Computed values

r²SCAN+rVV10 gives α-magnesium chloride (at a temperature of 300 K) an upper cut-off frequency enclosing 50% of the integrated spectral thermal conductivity κ(ω) of 85 1/cm and an upper cut-off frequency enclosing 90% of the integrated spectral thermal conductivity κ(ω) of 172 1/cm.
r²SCAN+rVV10 gives 1T-silicon ditelluride (space group P-3m1) (at a temperature of 300 K) an upper cut-off frequency enclosing 50% of the integrated spectral thermal conductivity κ(ω) of 49 1/cm and an upper cut-off frequency enclosing 90% of the integrated spectral thermal conductivity κ(ω) of 92 1/cm.
r²SCAN+U gives Ba5Nd8Mn4O21 (space group I4/m) (at a temperature of 300 K) an upper cut-off frequency enclosing 50% of the integrated spectral thermal conductivity κ(ω) of 55 1/cm and an upper cut-off frequency enclosing 90% of the integrated spectral thermal conductivity κ(ω) of 331 1/cm.
r2SCAN gives Ba3Te2O9 (space group P6_3/mmc) (at a temperature of 600 K) an upper cut-off frequency enclosing 50% of the integrated spectral thermal conductivity κ(ω) of 52 1/cm and an upper cut-off frequency enclosing 90% of the integrated spectral thermal conductivity κ(ω) of 347 1/cm.
r2SCAN gives Ba2TaMoN5 (space group Cmc21) (at 600 K) an upper cut-off frequency enclosing 50% of the integrated spectral thermal conductivity κ(ω) of 56 1/cm and an upper cut-off frequency enclosing 90% of the integrated spectral thermal conductivity κ(ω) of 349 1/cm.
r2SCAN gives BaW2TeO9 (space group P2_1) (at a temperature of 300 K) an upper cut-off frequency enclosing 50% of the integrated spectral thermal conductivity κ(ω) of 39 1/cm and an upper cut-off frequency enclosing 90% of the integrated spectral thermal conductivity κ(ω) of 275 1/cm.
r2SCAN predicts that SrAlRuO6 (space group P312) (at a temperature of 600 K) has an upper cut-off frequency enclosing 50% of the integrated spectral thermal conductivity κ(ω) of 57 1/cm and an upper cut-off frequency enclosing 90% of the integrated spectral thermal conductivity κ(ω) of 258 1/cm.
r²SCAN+U+rVV10 predicts that CrI3 (space group C2/m) (at 600 K) has an upper cut-off frequency enclosing 50% of the integrated spectral thermal conductivity κ(ω) of 32 1/cm and an upper cut-off frequency enclosing 90% of the integrated spectral thermal conductivity κ(ω) of 83 1/cm.
r2SCAN predicts that Ca3CrN3 (space group Cmcm) (at a temperature of 300 K) has an upper cut-off frequency enclosing 50% of the integrated spectral thermal conductivity κ(ω) of 75 1/cm and an upper cut-off frequency enclosing 90% of the integrated spectral thermal conductivity κ(ω) of 206 1/cm.
r2SCAN gives RbLiO (space group Pnma) (at a temperature of 300 K) an upper cut-off frequency enclosing 50% of the integrated spectral thermal conductivity κ(ω) of 106 1/cm and an upper cut-off frequency enclosing 90% of the integrated spectral thermal conductivity κ(ω) of 400 1/cm.
r2SCAN gives Li2MoO3(TeO3) (space group P21/c) (at 300 K) an upper cut-off frequency enclosing 50% of the integrated spectral thermal conductivity κ(ω) of 48 1/cm and an upper cut-off frequency enclosing 90% of the integrated spectral thermal conductivity κ(ω) of 132 1/cm.
r²SCAN+U gives MgNiO2 (space group I4_1/amd) (at a temperature of 300 K) an upper cut-off frequency enclosing 50% of the integrated spectral thermal conductivity κ(ω) of 77 1/cm and an upper cut-off frequency enclosing 90% of the integrated spectral thermal conductivity κ(ω) of 209 1/cm.